Computed values

Formula, Space group, Theory, Remark, Total magnetic moment per atom [μ_B/atom]
GaCd2Y, #51, DFT-r2SCAN, -, 0.00
In2RbCsTe4, #125, r2SCAN+rVV10, -, 0.00
Sr7Sb2O12, #155, DFT-r2SCAN, -, 0.00
Sc6Ti10C15, Im-3m, DFT-r2SCAN, the magnetic order is undecided, 0.03
V2PTe2, #166, r2SCAN+rVV10, the magnetic order is undecided, 0.00
Zr15HgPb16O48, #1, DFT-HSE06, -, 0.00
InScCaTeSe6, #5, r2SCAN+rVV10, -, 0.00
ordered Mg0.5Cd0.5S, #155, DFT-r2SCAN, -, 0.00
GaBe2GeSiN5, #20, DFT-r2SCAN, -, 0.00
BaCaFe2O5, P4/mmm, r2SCAN+U, -, 0.00
WCrO6, #12, r2SCAN+rVV10, -, 0.00
Li4Ga7Nb5O10, P-6m2, DFT-r2SCAN, -, 0.00
LiCd4Zn6InS12, P2/m, r2SCAN+rVV10, -, 0.00
NiHf2Ge2PS, #164, DFT-r2SCAN, -, 0.00
Ta2Ag3Cs6SbTe12, #70, r2SCAN+rVV10, -, 0.00
Al2Cu3YO6, #12, DFT-r2SCAN, -, 0.00